Calculated properties

With HSE06, we obtain for Al4N3P in P3m1 a density of states N(E) averaged over approximately EF ± 0.2 eV of 0.018 states/eV per atom, an arithmetic mean of the Voigt and Reuss shear moduli of 88.89 GPa, a Hill-averaged Young's modulus of 225.1 GPa, a stiffness matrix element C11 of 290.1 GPa, a stiffness matrix element C12 of 92.74 GPa and a stiffness matrix element C13 of 92.48 GPa. Calculations on AlB3N4 in P-43m (-1.5% uniaxial strain along [111]) with LDA yield an energy relative to the unstrained structure of 3.580 meV atom⁻¹ and a σ (uniaxial, tension positive) of -10.79 GPa. Calculations on Cu2FeI4 in I-42m with HISS yield an atomic volume of 33 Å3/atom. Calculations on Sb3Al2PAs4 in R3m, No. 160 with WC yield a density of states N(E) averaged over approximately EF ± 0.2 eV of 0.345 states/eV per atom. With HSE06, we obtain for Fe4HfSi3 in P4/mmm, No. 123 (-1% biaxial strain in the (001) plane) a lowest q = 0 optical phonon frequency ν_opt (minus sign if imaginary) of 180.0 cm-1. With HSE06, we obtain for Ca4Pd4ZnAg in C2/m, No. 12 an atomic volume of 22 Å3/atom. With PBEsol, we obtain for ZrVPb in I4/mmm, No. 139 a bulk modulus of 125 GPa. Calculations on IrPtAl2 in Fm-3m, No. 225 with HSE06 (remark: doubtful: the cell is unstable against strain in DFT) yield a stiffness matrix element C11 of 48.47 GPa, a stiffness matrix element C12 of 311.7 GPa and a stiffness matrix element C44 of 110.5 GPa.